formula	theory	remark	result
amorphous SiMgOxNy (Si:Mg = 66:34, O:N = 48:52)	r2SCAN+rVV10	a learned potential made the glass	volumetric mass density 2.888 g/cm3; Young's modulus (Y) 155.667 GPa; average number of nearest neighbors per cation 4.304; mean bond length ⟨d⟩ 1.861 Å; formation energy per atom (E_form) -1.964 eV/atom
amorphous As42Ge18Te40	r2SCAN+rVV10	a learned potential made the glass	density d 5.16 g/cm3
amorphous SiAlLaOxNy (Si:Al:La = 51:34:15, O:N = 61:39)	r2SCAN+rVV10	a learned potential made the glass	volumetric mass density 3.628 g/cm3; Young's modulus (Y) 135.123 GPa; average number of nearest neighbors per cation 4.611; mean bond length ⟨d⟩ 1.957 Å; formation energy per atom (E_form) -2.381 eV/atom
amorphous B10Co31Fe50W9	r²SCAN	a learned potential made the glass	volumetric mass density 9.315 g/cm3; mean coordination number 12.375; mean bond length ⟨d⟩ 2.530 Å; formation energy per atom (E_form) 0.114 eV/atom
amorphous Hf0.76Al0.24O1.88	r2SCAN+rVV10	a learned potential made the glass	volumetric mass density 8.272 g/cm3; Young's modulus (Y) 148.617 GPa; average number of nearest neighbors per cation 6.010; mean bond length ⟨d⟩ 2.055 Å; formation energy per atom (E_form) -3.613 eV/atom
amorphous Ta0.63Hf0.37O2.315	r2SCAN+rVV10	a learned potential made the glass	density d 8.13 g/cm3
amorphous Sn0.47Ga0.25Zn0.23In0.05O1.62	r2SCAN+rVV10	a learned potential made the glass	volumetric mass density 6.163 g/cm3; Young's modulus (Y) 121.604 GPa; average number of nearest neighbors per cation 5.228; mean bond length ⟨d⟩ 2.018 Å; formation energy per atom (E_form) -1.786 eV/atom
amorphous B16Fe65Hf19	r²SCAN	a learned potential made the glass	density d 9.50 g/cm3